Simulation summary

Within DFT (PBEsol), Sc₂ZrPd₃(110) surface in P4/mmm, No. 123 (6.8 Å thick layer) is found to have a density of states N(E) averaged over approximately EF ± 0.2 eV of 0.803 states/eV per atom.
Within DFT-LDA, In₂GeSTe₂(110) surface in I4mm, No. 107 (8.9 Å thick layer) (remark: doubtful: the cell's symmetry or starting geometry may have kept it from a lower structure) is found to have a density of states N(E) averaged over approximately EF ± 0.2 eV of 0.376 states/eV per atom.
Within DFT (PBEsol), Ti₅Co₆Zn(001) surface in Immm, No. 71 (18.6 Å thick layer) is found to have a density of states N(E) averaged over approximately EF ± 0.2 eV of 0.802 states/eV per atom, a spin polarisation of the electronic states near the Fermi level of 11.31 % and a largest local spin magnetic moment μ_spin of 0.591 μ_B.
A (100) slab of BaFeSi₃ (thickness ≈ 8 Å, indices referred to the ordered cell, Ni substituted for the outermost Fe) was studied in vdW-DF-cx, where its density of states N(E) averaged over approximately EF ± 0.2 eV equals 0.612 states/eV per atom.
Within DFT (PBEsol), La₃FeAl₃Si₂(101̄0) surface in P6̄2m, No. 189 (18.3 Å thick layer) is found to have a density of states N(E) averaged over approximately EF ± 0.2 eV of 0.555 states/eV per atom.
rock-salt neptunium monotelluride(110) surface (4.3 Å thick layer) was studied in r²SCAN+SOC, where its density of states N(E) averaged over approximately EF ± 0.2 eV equals 0.813 states/eV per atom, its largest local spin magnetic moment μ_spin equals 4.264 μ_B and its largest single-atom μ_orb (magnitude) equals 1.528 μ_B.
Within BEEF-vdW, the (001) surface of ZrCuGe in P4/nmm (13.3 Å film) is found to have a density of states N(E) averaged over approximately EF ± 0.2 eV of 0.557 states/eV per atom.
NbCoP(010) surface in Pnma, No. 62 (5.4 Å thick layer) was studied in r²SCAN+rVV10, where its density of states N(E) averaged over approximately EF ± 0.2 eV equals 0.914 states/eV per atom.
Within r²SCAN+rVV10, Ir₅Co₄ in I4/mmm, No. 139 (remark: not the ground state) is found to have a density of states N(E) averaged over approximately EF ± 0.2 eV of 1.103 states/eV per atom, a spin polarisation of the electronic states near the Fermi level of -12.64 % and a largest local spin magnetic moment μ_spin of 1.976 μ_B.
Within r²SCAN+rVV10, a two-dimensional crystal of Ag₂RhBr₆ in P3̄1m, No. 162 (layer count 1) is found to have a density of states N(E) averaged over approximately EF ± 0.2 eV of 1.198 states/eV per atom.
Within DFT (PBEsol), Hf₂Ir in I4/mmm, No. 139 is found to have a density of states N(E) averaged over approximately EF ± 0.2 eV of 0.641 states/eV per atom, an average band velocity magnitude at EF of 4.057 10⁵ m/s, a VRH shear modulus G of 60.98 GPa, a Young's modulus (Voigt–Reuss–Hill average) of 164.2 GPa, an elastic constant C11 of 225.8 GPa and an elastic constant C12 of 174.6 GPa.
MgPdGa(010) surface in Pnma, No. 62 (4.2 Å thick layer) was studied in DFT (PBEsol) (remark: doubtful), where its density of states N(E) averaged over approximately EF ± 0.2 eV equals 0.413 states/eV per atom.
Zr5Cu2Al in I4/mmm was studied in r²SCAN+D3(BJ)-ATM+SOC, where its density of states N(E) averaged over approximately EF ± 0.2 eV equals 0.764 states/eV per atom.
Within r²SCAN+SOC, the (100) surface of SrRuIrGa2 in I-4m2 (6.4 Å film) is found to have a density of states N(E) averaged over approximately EF ± 0.2 eV of 0.718 states/eV per atom.
Within DFT (r2SCAN), the (10-10) surface of Sc3RuAl3Sn2 in P-62m (18.0 Å film) is found to have a density of states N(E) averaged over approximately EF ± 0.2 eV of 0.355 states/eV per atom.
Within DFT (PBEsol), ZrTa₃Al₂C₂ in P3m1, No. 156 is found to have a density of states N(E) averaged over approximately EF ± 0.2 eV of 0.341 states/eV per atom, a VRH shear modulus G of 123.4 GPa, a Young's modulus (Voigt–Reuss–Hill average) of 303.1 GPa, an elastic constant C11 of 339.6 GPa, an elastic constant C12 of 106.4 GPa and an elastic constant C13 of 116.8 GPa.
The (110) surface of MgLaYAl in F-43m (10.6 Å film) was studied in DFT (r2SCAN), where its density of states N(E) averaged over approximately EF ± 0.2 eV equals 0.771 states/eV per atom.
V₄CuTe₈(001) surface in F4̄3m, No. 216 (5.4 Å thick layer) was studied in hybrid DFT (HSE06), where its density of states N(E) averaged over approximately EF ± 0.2 eV equals 0.228 states/eV per atom, its spin polarisation of the electronic states near the Fermi level equals -27.99 % and its largest local spin magnetic moment μ_spin equals 2.068 μ_B.
Ti₂Ru₃Ni₂Al₃(100) surface in C2/m, No. 12 (11.9 Å thick layer) was studied in DFT (PBEsol), where its density of states N(E) averaged over approximately EF ± 0.2 eV equals 0.630 states/eV per atom.
Within DFT (r2SCAN), the (100) surface of FeRhCu2 in I-4m2 (5.5 Å film) is found to have a density of states N(E) averaged over approximately EF ± 0.2 eV of 0.659 states/eV per atom, a spin polarisation of the electronic states near the Fermi level of -54.37 % and a largest local spin magnetic moment μ_spin of 3.436 μ_B.
Mg2ScSn3 in Cmmm was studied in DFT (PBEsol), where its density of states N(E) averaged over approximately EF ± 0.2 eV equals 0.458 states/eV per atom.
Within optB88-vdW, Hf₆Zr₂N(111) surface in Fm3̄m, No. 225 (20.6 Å thick layer) is found to have a density of states N(E) averaged over approximately EF ± 0.2 eV of 1.156 states/eV per atom.
Within rMS-RPBEl, PtAg(010) surface in Pmmn, No. 59 (11.8 Å thick layer) (remark: doubtful: the cells may differ in a second way, such as a distortion that only some of them made, so their differences needn't come from the stated change) is found to have a density of states N(E) averaged over approximately EF ± 0.2 eV of 0.565 states/eV per atom.
Within DFT (PBEsol), La₂Ni₃Ge(112̄0) surface in P6̄m2, No. 187 (4.1 Å thick layer) is found to have a density of states N(E) averaged over approximately EF ± 0.2 eV of 0.883 states/eV per atom.